Computed values

1. Cs3PbCu4(SO4)8 (space group P1): r2SCAN+U ΔE vs. competing phases 56 meV/atom
2. Ir$_{3}$GdB$_{2}$ (space group #191): r2SCAN meta-GGA ΔE vs. competing phases 9 meV/atom
3. BiSnO2Cl (space group Cmcm): r2SCAN+rVV10 (remark: with spin-orbit coupling) ΔE vs. competing phases 111 meV/atom
4. Ga$_{2}$Ir$_{3}$Ba (space group #191): r2SCAN meta-GGA (remark: with spin-orbit coupling) ΔE vs. competing phases 51 meV/atom
5. Pt$_{15}$MnSe$_{16}$ (space group #42): r2SCAN meta-GGA (remark: with spin-orbit coupling) ΔE vs. competing phases 52 meV/atom
6. Mg$_{2}$BaO$_{3}$ (space group #36): r2SCAN meta-GGA ΔE vs. competing phases 90 meV/atom
7. CdAg$_{2}$SiTe$_{2}$Se$_{2}$ (space group #5): r2SCAN meta-GGA (remark: with spin-orbit coupling) ΔE vs. competing phases 51 meV/atom
8. Bi2FeAlO6 (space group Pc): r2SCAN meta-GGA (remark: with spin-orbit coupling) ΔE vs. competing phases 42 meV/atom